Relaxed structures from a DFT study of cyclo[C(CH3)CH2CH2CH2CH] adsorbed on Al-terminated D023-ZrAl3(110)

They can include metastable forms and reference structures, such as a clean host or a free molecule. Learned potentials proposed many of the starting structures, and made any amorphous part.

A slab (Al66C6H10Zr18), relaxed in rev-vdW-DF2 with the first 48 atoms held:
100
Lattice="12.1265 0 0 -0.2084 12.1247 0 0 0 27.5" pbc="T T F"
Al 6.063 0 6
Al 0.993 1.01 6
Al 8.05 2.021 6
Al 2.979 3.031 6
Al 10.036 4.042 6
Al 4.966 5.052 6
Al -0.104 6.062 6
Al 6.952 7.073 6
Al 1.882 8.083 6
Al 8.938 9.094 6
Al 3.869 10.104 6
Al 10.925 11.114 6
Al 3.529 0.505 7.417
Zr 10.662 1.439 7.417
Zr 5.437 2.602 7.417
Al 0.444 3.537 7.417
Al 7.502 4.546 7.417
Zr 2.508 5.481 7.417
Zr 9.41 6.644 7.417
Al 4.416 7.579 7.417
Al 11.474 8.588 7.417
Zr 6.481 9.523 7.417
Zr 1.256 10.685 7.417
Al 8.389 11.62 7.417
Al 6.063 0 8.834
Al 0.993 1.01 8.834
Al 8.05 2.021 8.834
Al 2.979 3.031 8.834
Al 10.036 4.042 8.834
Al 4.966 5.052 8.834
Al -0.104 6.062 8.834
Al 6.952 7.073 8.834
Al 1.882 8.083 8.834
Al 8.938 9.094 8.834
Al 3.869 10.104 8.834
Al 10.925 11.114 8.834
Zr 3.451 0.581 10.25
Al 10.584 1.516 10.25
Al 5.515 2.525 10.25
Zr 0.522 3.46 10.25
Zr 7.423 4.623 10.25
Al 2.43 5.558 10.25
Al 9.488 6.567 10.25
Zr 4.495 7.502 10.25
Zr 11.396 8.665 10.25
Al 6.403 9.599 10.25
Al 1.334 10.608 10.25
Zr 8.467 11.543 10.25
Al 6.064 0 11.585
Al 8.044 2.024 11.584
Al 10.031 4.047 11.581
Al -0.104 6.063 11.586
Al 1.887 8.077 11.586
Al 3.873 10.101 11.581
Al 1.004 1.021 11.717
Al 2.966 3.018 11.72
Al 4.981 5.066 11.742
Al 6.936 7.06 11.74
Al 8.953 9.107 11.72
Al 10.915 11.104 11.717
Zr 10.642 1.459 13.045
Zr 5.433 2.589 13.042
Zr 2.498 5.476 13.047
Zr 9.416 6.649 13.048
Zr 6.486 9.537 13.04
Zr 1.276 10.665 13.045
Al 3.464 0.552 13.409
Al 0.495 3.472 13.408
Al 7.385 4.661 13.396
Al 4.53 7.468 13.387
Al 11.425 8.651 13.407
Al 8.454 11.573 13.41
Al 6.063 0 14.228
Al 8.03 2.041 14.234
Al 10.021 4.057 14.229
Al 12.021 6.062 14.229
Al 1.9 8.065 14.238
Al 3.888 10.086 14.23
Al 0.994 1.011 14.521
Al 2.941 2.989 14.522
Al 8.979 9.132 14.522
Al 10.923 11.113 14.52
Al 4.872 4.958 14.763
Al 7.038 7.162 14.764
H 8.236 4.658 16.412
C 5.478 5.458 16.619
C 6.368 6.744 16.649
H 4.72 8.19 16.571
H 6.224 3.353 16.841
H 4.536 5.651 17.17
C 5.607 7.954 17.184
H 6.231 8.864 17.216
C 6.29 4.34 17.331
H 8.488 6.938 17.33
C 7.733 4.863 17.377
C 7.565 6.371 17.552
H 8.338 4.393 18.167
H 5.251 7.751 18.214
H 5.916 4.204 18.361
H 7.303 6.592 18.608

A slab (Al66C6H10Zr18), relaxed in rev-vdW-DF2 with the first 48 atoms held:
100
Lattice="12.1265 0 0 -0.2084 12.1247 0 0 0 27.5" pbc="T T F"
Al 6.063 0 6
Al 0.993 1.01 6
Al 8.05 2.021 6
Al 2.979 3.031 6
Al 10.036 4.042 6
Al 4.966 5.052 6
Al -0.104 6.062 6
Al 6.952 7.073 6
Al 1.882 8.083 6
Al 8.938 9.094 6
Al 3.869 10.104 6
Al 10.925 11.114 6
Al 3.529 0.505 7.417
Zr 10.662 1.439 7.417
Zr 5.437 2.602 7.417
Al 0.444 3.537 7.417
Al 7.502 4.546 7.417
Zr 2.508 5.481 7.417
Zr 9.41 6.644 7.417
Al 4.416 7.579 7.417
Al 11.474 8.588 7.417
Zr 6.481 9.523 7.417
Zr 1.256 10.685 7.417
Al 8.389 11.62 7.417
Al 6.063 0 8.834
Al 0.993 1.01 8.834
Al 8.05 2.021 8.834
Al 2.979 3.031 8.834
Al 10.036 4.042 8.834
Al 4.966 5.052 8.834
Al -0.104 6.062 8.834
Al 6.952 7.073 8.834
Al 1.882 8.083 8.834
Al 8.938 9.094 8.834
Al 3.869 10.104 8.834
Al 10.925 11.114 8.834
Zr 3.451 0.581 10.25
Al 10.584 1.516 10.25
Al 5.515 2.525 10.25
Zr 0.522 3.46 10.25
Zr 7.423 4.623 10.25
Al 2.43 5.558 10.25
Al 9.488 6.567 10.25
Zr 4.495 7.502 10.25
Zr 11.396 8.665 10.25
Al 6.403 9.599 10.25
Al 1.334 10.608 10.25
Zr 8.467 11.543 10.25
Al 6.058 0.006 11.586
Al 8.049 2.021 11.585
Al 10.041 4.035 11.586
Al -0.099 6.058 11.584
Al 1.882 8.083 11.585
Al 3.863 10.107 11.585
Al 1.009 1.025 11.743
Al 2.965 3.018 11.742
Al 4.98 5.066 11.718
Al 6.942 7.063 11.717
Al 8.948 9.104 11.717
Al 10.911 11.102 11.718
Zr 10.652 1.434 13.047
Zr 5.449 2.608 13.043
Zr 2.514 5.495 13.041
Zr 9.43 6.624 13.045
Zr 6.46 9.544 13.046
Zr 1.25 10.67 13.038
Al 3.417 0.613 13.387
Al 0.559 3.426 13.397
Al 7.454 4.61 13.407
Al 4.481 7.533 13.41
Al 11.409 8.634 13.409
Al 8.437 11.557 13.407
Al 6.046 0.02 14.24
Al 8.049 2.021 14.228
Al 10.055 4.024 14.239
Al -0.083 6.043 14.236
Al 1.882 8.084 14.228
Al 3.845 10.124 14.239
Al 5.008 5.094 14.518
Al 6.952 7.072 14.52
Al 8.938 9.094 14.52
Al 10.883 11.072 14.519
Al 0.894 0.908 14.757
Al 3.076 3.125 14.753
C 1.552 1.373 16.595
C 2.521 2.608 16.63
H 2.704 11.767 16.615
H 4.558 1.74 16.796
H 0.905 4.079 16.8
H 0.64 1.628 17.172
C 2.293 0.231 17.321
C 1.845 3.803 17.309
H 2.487 4.7 17.317
C 3.751 2.122 17.451
H 1.394 11.646 17.803
H 4.19 2.94 18.046
C 3.221 0.959 18.301
H 1.588 3.562 18.359
H 4.023 0.319 18.702
H 2.638 1.343 19.155

A slab (Al66C6H10Zr18), relaxed in rev-vdW-DF2 with the first 48 atoms held:
100
Lattice="12.1265 0 0 -0.2084 12.1247 0 0 0 27.5" pbc="T T F"
Al 6.063 0 6
Al 0.993 1.01 6
Al 8.05 2.021 6
Al 2.979 3.031 6
Al 10.036 4.042 6
Al 4.966 5.052 6
Al -0.104 6.062 6
Al 6.952 7.073 6
Al 1.882 8.083 6
Al 8.938 9.094 6
Al 3.869 10.104 6
Al 10.925 11.114 6
Al 3.529 0.505 7.417
Zr 10.662 1.439 7.417
Zr 5.437 2.602 7.417
Al 0.444 3.537 7.417
Al 7.502 4.546 7.417
Zr 2.508 5.481 7.417
Zr 9.41 6.644 7.417
Al 4.416 7.579 7.417
Al 11.474 8.588 7.417
Zr 6.481 9.523 7.417
Zr 1.256 10.685 7.417
Al 8.389 11.62 7.417
Al 6.063 0 8.834
Al 0.993 1.01 8.834
Al 8.05 2.021 8.834
Al 2.979 3.031 8.834
Al 10.036 4.042 8.834
Al 4.966 5.052 8.834
Al -0.104 6.062 8.834
Al 6.952 7.073 8.834
Al 1.882 8.083 8.834
Al 8.938 9.094 8.834
Al 3.869 10.104 8.834
Al 10.925 11.114 8.834
Zr 3.451 0.581 10.25
Al 10.584 1.516 10.25
Al 5.515 2.525 10.25
Zr 0.522 3.46 10.25
Zr 7.423 4.623 10.25
Al 2.43 5.558 10.25
Al 9.488 6.567 10.25
Zr 4.495 7.502 10.25
Zr 11.396 8.665 10.25
Al 6.403 9.599 10.25
Al 1.334 10.608 10.25
Zr 8.467 11.543 10.25
Al 6.063 0 11.586
Al 8.047 2.025 11.586
Al 10.036 4.043 11.586
Al -0.104 6.061 11.585
Al 1.885 8.081 11.587
Al 3.87 10.103 11.587
Al 1.01 1.028 11.723
Al 2.966 3.018 11.723
Al 4.979 5.066 11.722
Al 6.941 7.061 11.716
Al 8.952 9.107 11.717
Al 10.921 11.11 11.702
Zr 10.651 1.453 13.046
Zr 5.443 2.593 13.049
Zr 2.499 5.487 13.048
Zr 1.27 10.675 13.045
Zr 9.415 6.641 13.053
Zr 6.478 9.528 13.053
Al 3.465 0.565 13.413
Al 0.506 3.474 13.414
Al 7.439 4.605 13.407
Al 4.474 7.519 13.405
Al 11.397 8.657 13.435
Al 8.46 11.542 13.441
Al 6.065 0 14.232
Al 8.046 2.021 14.234
Al 10.034 4.048 14.237
Al -0.102 6.063 14.231
Al 1.88 8.082 14.236
Al 3.874 10.102 14.239
Al 1.006 1.022 14.547
Al 2.967 3.018 14.546
Al 4.973 5.061 14.54
Al 6.931 7.054 14.515
Al 10.941 11.131 14.488
Al 8.932 9.082 14.618
H 11.595 8.539 16.514
H 8.603 11.83 16.765
H 10.005 6.795 16.879
H 7.758 8.232 17.222
H 7.214 10.793 17.201
H 11.136 10.772 17.237
C 8.794 8.567 17.32
C 11.171 8.567 17.533
C 9.147 9.87 17.463
C 8.247 11.057 17.468
C 9.943 7.632 17.594
C 10.614 9.979 17.805
H 11.971 8.277 18.227
H 8.245 11.521 18.47
H 9.817 7.184 18.598
H 10.702 10.266 18.871

A slab (Al66C6H10Zr18), relaxed in rev-vdW-DF2 with the first 48 atoms held:
100
Lattice="12.1265 0 0 -0.2084 12.1247 0 0 0 27.5" pbc="T T F"
Al 6.063 0 6
Al 0.993 1.01 6
Al 8.05 2.021 6
Al 2.979 3.031 6
Al 10.036 4.042 6
Al 4.966 5.052 6
Al -0.104 6.062 6
Al 6.952 7.073 6
Al 1.882 8.083 6
Al 8.938 9.094 6
Al 3.869 10.104 6
Al 10.925 11.114 6
Al 3.529 0.505 7.417
Zr 10.662 1.439 7.417
Zr 5.437 2.602 7.417
Al 0.444 3.537 7.417
Al 7.502 4.546 7.417
Zr 2.508 5.481 7.417
Zr 9.41 6.644 7.417
Al 4.416 7.579 7.417
Al 11.474 8.588 7.417
Zr 6.481 9.523 7.417
Zr 1.256 10.685 7.417
Al 8.389 11.62 7.417
Al 6.063 0 8.834
Al 0.993 1.01 8.834
Al 8.05 2.021 8.834
Al 2.979 3.031 8.834
Al 10.036 4.042 8.834
Al 4.966 5.052 8.834
Al -0.104 6.062 8.834
Al 6.952 7.073 8.834
Al 1.882 8.083 8.834
Al 8.938 9.094 8.834
Al 3.869 10.104 8.834
Al 10.925 11.114 8.834
Zr 3.451 0.581 10.25
Al 10.584 1.516 10.25
Al 5.515 2.525 10.25
Zr 0.522 3.46 10.25
Zr 7.423 4.623 10.25
Al 2.43 5.558 10.25
Al 9.488 6.567 10.25
Zr 4.495 7.502 10.25
Zr 11.396 8.665 10.25
Al 6.403 9.599 10.25
Al 1.334 10.608 10.25
Zr 8.467 11.543 10.25
Al 6.064 0.001 11.609
Al 8.05 2.023 11.573
Al 10.037 4.042 11.586
Al -0.104 6.062 11.586
Al 1.881 8.082 11.586
Al 3.869 10.103 11.565
Al 1.007 1.024 11.721
Al 2.968 3.017 11.723
Al 4.979 5.064 11.722
Al 6.939 7.061 11.721
Al 8.95 9.108 11.722
Al 10.912 11.101 11.72
Zr 10.657 1.447 13.047
Zr 5.449 2.593 13.049
Zr 2.5 5.487 13.049
Zr 9.417 6.638 13.049
Zr 1.263 10.677 13.045
Zr 6.47 9.532 13.053
Al 3.478 0.561 13.412
Al 0.509 3.474 13.417
Al 7.437 4.614 13.415
Al 4.482 7.509 13.419
Al 11.411 8.649 13.412
Al 8.437 11.568 13.415
Al 8.054 2.031 14.207
Al 10.038 4.042 14.236
Al -0.105 6.061 14.236
Al 1.879 8.082 14.234
Al 3.864 10.091 14.193
Al 5.848 12.123 14.334
Al 1.004 1.018 14.546
Al 2.973 3.017 14.546
Al 4.974 5.053 14.548
Al 6.945 7.067 14.547
Al 8.948 9.105 14.543
Al 10.916 11.105 14.541
H 3.276 11.981 16.567
H 4.093 9.758 16.728
H 8.425 11.505 16.659
H 5.607 1.485 16.893
H 6.417 9.587 17.048
C 5.535 0.413 17.096
H 8.192 1.058 17.101
C 6.392 11.737 17.332
C 8.038 -0.001 17.355
C 4.016 11.852 17.377
C 4.412 10.369 17.593
C 5.954 10.345 17.709
H 3.763 0.168 18.28
H 8.248 11.95 18.362
H 3.917 9.929 18.469
H 6.298 10.112 18.733

A slab (Al66C6H10Zr18), relaxed in rev-vdW-DF2 with the first 48 atoms held:
100
Lattice="12.1265 0 0 -0.2084 12.1247 0 0 0 27.5" pbc="T T F"
Al 6.063 0 6
Al 0.993 1.01 6
Al 8.05 2.021 6
Al 2.979 3.031 6
Al 10.036 4.042 6
Al 4.966 5.052 6
Al -0.104 6.062 6
Al 6.952 7.073 6
Al 1.882 8.083 6
Al 8.938 9.094 6
Al 3.869 10.104 6
Al 10.925 11.114 6
Al 3.529 0.505 7.417
Zr 10.662 1.439 7.417
Zr 5.437 2.602 7.417
Al 0.444 3.537 7.417
Al 7.502 4.546 7.417
Zr 2.508 5.481 7.417
Zr 9.41 6.644 7.417
Al 4.416 7.579 7.417
Al 11.474 8.588 7.417
Zr 6.481 9.523 7.417
Zr 1.256 10.685 7.417
Al 8.389 11.62 7.417
Al 6.063 0 8.834
Al 0.993 1.01 8.834
Al 8.05 2.021 8.834
Al 2.979 3.031 8.834
Al 10.036 4.042 8.834
Al 4.966 5.052 8.834
Al -0.104 6.062 8.834
Al 6.952 7.073 8.834
Al 1.882 8.083 8.834
Al 8.938 9.094 8.834
Al 3.869 10.104 8.834
Al 10.925 11.114 8.834
Zr 3.451 0.581 10.25
Al 10.584 1.516 10.25
Al 5.515 2.525 10.25
Zr 0.522 3.46 10.25
Zr 7.423 4.623 10.25
Al 2.43 5.558 10.25
Al 9.488 6.567 10.25
Zr 4.495 7.502 10.25
Zr 11.396 8.665 10.25
Al 6.403 9.599 10.25
Al 1.334 10.608 10.25
Zr 8.467 11.543 10.25
Al 6.06 0.006 11.585
Al 8.05 2.021 11.585
Al 10.04 4.036 11.584
Al -0.098 6.058 11.586
Al 1.882 8.084 11.585
Al 3.863 10.109 11.586
Al 1.007 1.026 11.741
Al 2.965 3.015 11.743
Al 4.979 5.066 11.718
Al 6.942 7.064 11.717
Al 8.948 9.104 11.717
Al 10.911 11.1 11.718
Zr 10.649 1.434 13.041
Zr 5.453 2.609 13.038
Zr 2.514 5.492 13.047
Zr 9.43 6.624 13.045
Zr 6.46 9.544 13.046
Zr 1.25 10.674 13.043
Al 3.419 0.615 13.387
Al 0.557 3.425 13.396
Al 7.455 4.611 13.409
Al 4.48 7.533 13.407
Al 11.41 8.634 13.407
Al 8.436 11.557 13.409
Al 6.043 0.023 14.239
Al 8.05 2.022 14.228
Al 10.056 4.021 14.236
Al -0.085 6.044 14.239
Al 1.882 8.084 14.228
Al 3.849 10.122 14.24
Al 5.008 5.095 14.518
Al 6.952 7.073 14.519
Al 8.94 9.095 14.52
Al 10.884 11.072 14.518
Al 0.902 0.914 14.752
Al 3.082 3.133 14.755
H 4.391 1.159 16.628
C 1.412 1.479 16.628
C 2.625 2.474 16.594
H 12.032 3.063 16.801
H 2.127 11.592 16.788
H 2.347 3.384 17.165
H 11.446 1.467 17.32
C 3.78 1.763 17.329
C 0.203 2.129 17.31
C 1.926 0.259 17.446
H 4.469 2.471 17.816
H 0.908 11.918 18.033
C 3.069 0.817 18.305
H 0.441 2.392 18.359
H 3.726 0.031 18.709
H 2.665 1.39 19.157
